DFT results

W2MoN5 (space group Cm, #8); r2SCAN meta-GGA; volumetric mass density: 10.71 g/cm^3
Pd3InAs3 (space group Pc); r2SCAN+rVV10; volumetric mass density: 8.80 g/cm^3; energy relative to competing phases: 71 meV per atom; cohesive energy (E_coh): 3.97 eV per atom; N(EF): 0.29 per eV per atom
Sr3WP4 (space group P21/c, #14); r2SCAN meta-GGA; volumetric mass density: 4.26 g/cm^3; energy relative to competing phases: 30 meV per atom; cohesive energy (E_coh): 4.38 eV per atom
La3NbS5 (space group Cm); r2SCAN+rVV10; volumetric mass density: 5.42 g/cm^3; energy relative to competing phases: 53 meV per atom; cohesive energy (E_coh): 6.08 eV per atom; N(EF): 0.21 per eV per atom
Ra3Bi2O6 (space group Cmcm, #63), treated as non-magnetic; r2SCAN meta-GGA; volumetric mass density: 8.82 g/cm^3; cohesive energy (E_coh): 4.45 eV per atom
Ba2Sr2BeO5 (space group P-1, #2); r2SCAN+rVV10; volumetric mass density: 5.54 g/cm^3; energy relative to competing phases: 49 meV per atom; cohesive energy (E_coh): 5.58 eV per atom
Hf7Si (space group Pca21); r2SCAN meta-GGA; volumetric mass density: 12.62 g/cm^3; energy relative to competing phases: 69 meV per atom; cohesive energy (E_coh): 6.38 eV per atom; N(EF): 0.71 per eV per atom
V12Cu3Ga4AlN4 (space group R3, #146); GGA-PBEsol; volumetric mass density: 7.12 g/cm^3; energy relative to competing phases: -41 meV per atom; N(EF): 0.47 per eV per atom
NbMoO4 (space group Cmmm); r2SCAN+U; volumetric mass density: 5.85 g/cm^3; energy relative to competing phases: 15 meV per atom
ZnHf2O5 (space group Cmc21, #36); r2SCAN meta-GGA; volumetric mass density: 9.04 g/cm^3; energy relative to competing phases: 38 meV per atom; cohesive energy (E_coh): 6.77 eV per atom
Ge3S5 (space group C2/m, #12); r2SCAN+rVV10; volumetric mass density: 3.27 g/cm^3; energy relative to competing phases: 10 meV per atom; cohesive energy (E_coh): 3.81 eV per atom
MgHfZn2 (space group P3, #143); r2SCAN meta-GGA; volumetric mass density: 7.91 g/cm^3; energy relative to competing phases: 26 meV per atom; cohesive energy (E_coh): 2.94 eV per atom; N(EF): 0.44 per eV per atom